First-principles data

| formula | space group | case | functional | result | observed |
|---|---|---|---|---|---|
| Sn incorporated in Si(001) at ε = +4% under Sb exposure with Δμ(Sb) = −0.8 eV | - | - | r²SCAN | E_surf 1.07 J/m2; chemical potential Δμ at clearing -1.15 eV; distance to the nearest phase boundary 0.27 eV; segregation energy E_seg -0.260 eV | - |
| body-centered tetragonal Pa | - | (321) surface plane | r²SCAN | surface formation energy 1.78 J/m2 | - |
| trigonal EuLi2S2 | P-3m1, no. 164 | - | r²SCAN | atomic volume 19.7 Å^3/atom | - |
| MgCu2 | Fd-3m | (311) surface | PBE | surface formation energy 1.23 J/m2 | - |
| trigonal ZnGeP2S6 | P-31c, no. 163 | (0001) surface plane | HSE06, with the vacuum from r²SCAN | ionization potential from the HSE06 hybrid functional 6.10 eV; electron affinity χ calculated with HSE06 3.56 eV | - |
| tetragonal PdHfMgLi | P4/nmm, no. 129 | (001) surface plane | PET-MAD | transition-state energy for N2 dissociation (MLIP energies and geometries) 0.11 eV; MLIP molecular adsorption energy of N2 (MLIP-relaxed structures) -1.36 eV; N2 dissociation final-state energy EFS (adjacent fragments, ML potential energies and geometries) -1.80 eV | - |
| cubic Th3Si | Pm-3m, no. 221 | - | PBE | crystallographic density Dx 10.98 g/cm³; energy relative to competing phases 239 meV/atom; E_coh 6.03 eV/atom; DOS at the Fermi level 1.24 per eV per atom | - |
| AlAs on −1.5%-strained Ga3InAs3Sb (anion first, with Zn–S pairs) | - | - | PBEsol | magnitude of the barrier strain 2.03 % | - |
| monoclinic CaGeCl4 | P2/c, no. 13 | - | r²SCAN | STH binding energy 0.92 eV; self-trapped hole (STH) level above Ev 2.19 eV | - |
| monoclinic AlCsS2 | C2/c, no. 15 | P_S center | the study of a defect (r²SCAN, against HSE06's band edges) | ΔHf of the defect at EF = E_VBM + Eg/2 in its most favorable growth limit 1.01 eV | - |
| tetragonal CuTlSiTe4 | I-4, no. 82 | - | HSE06 | calculated E_gap 0.46 eV | - |
| LaCoO3 | R-3c | - | r²SCAN | total magnetic moment per atom 0.00 μB per atom | LaCoO3 (phase not stated): saturation moment per atom = 0.14 μB (film, 10 K, epitaxially strained on LSAT(111)) |
| Pt overlayer on Ir/Au(111) (+1% applied strain, 300 °C, 100 Pa) | - | - | Our DFT code (PBE) | energy of the most favorable exchange with the second layer -0.02 eV; forward barrier of the O + H step 0.97 eV; activation energy for OH + H 0.68 eV; log10(time to clean [s]) -4.10 | - |
| tetragonal CaBaSbH | P4/nmm, no. 129 | - | r²SCAN+rVV10 | total magnetic moment per atom 0.00 μB per atom | - |
| tetragonal AlZr2Sb3 | P-4m2, no. 115 | (001) surface plane | r²SCAN+rVV10 | workfunction 4.77 eV | - |
| orthorhombic NaVO4H2 | P212121, no. 19 | - | r²SCAN | crystallographic density Dx 2.65 g/cm³; energy relative to competing phases 52 meV/atom; E_coh 4.63 eV/atom | - |
| Cs2KInBr6:Mo3+ (0.4 GPa) | - | - | embedded-cluster CASCI(3,5) on r²SCAN orbitals | E(²E) 1.233 eV; vertical ⁴A_2 → ⁴T_2 transition energy 2.393 eV; Stokes shift of the ⁴T_2 band 0.501 eV; luminescence energy 1.233 eV | - |
| CuI:Li ([Li] = 10^15 cm⁻³, growth temperature 200 °C, anion share 0.8) | - | - | VASP (PBEsol with hybrid band edges) | log10 of the free hole concentration p in cm⁻³ 18.71; acceptor level EA 0.150 eV; log₁₀ of the concentration of compensating charges in cm⁻³ 16.36; supersaturation in energy terms -0.579 eV | - |
| trigonal Be2CaAs2 | P-3m1, no. 164 | - | r²SCAN+rVV10 | crystallographic density Dx 3.94 g/cm³; energy relative to competing phases -116 meV/atom; E_coh 4.00 eV/atom | - |
| rhombohedral LaTlO2 | R-3m, no. 166 | - | r²SCAN | crystallographic density Dx 8.08 g/cm³; energy relative to competing phases 110 meV/atom; E_coh 5.36 eV/atom | - |
| barrier layer of 2 nm TiN whose Σ5(210) grain boundaries are stuffed with scandium and chlorine | - | - | Our DFT code (PBE) with saddles | log10(lifetime in hrs) 4.10; Cu solution energy 1.29 eV; activation energy for copper migration 0.552 eV; γGB 0.143 J/m2 | - |
| tetragonal Al5CuTi2 | P4/mmm, no. 123 | neutral V_Cu center | r²SCAN | ΔM_tot per vacancy 0.00 Bohr magnetons | - |
| Heusler InCu2Tm | - | (110) surface plane | learned potential, on a structure that it relaxed and DFT didn't | MLIP adsorption energy E_ads of H at the MLIP-relaxed geometry -0.66 eV; CH3 adsorption energy from relaxation with a machine-learned potential 0.23 eV; hydrogen adsorption energy minus CH3 adsorption energy, relaxed and evaluated with a machine-learning interatomic potential -0.89 eV | - |
| 60 nm of Ge with 2×10¹⁹ cm⁻³ P on 1×10¹⁶ cm⁻³ Ga, after 70 s at 633 °C | - | - | r²SCAN solubilities by mass action, with pair-diffusion equations | active dopant concentration at the surface 1.93 10¹⁹ cm⁻³ | - |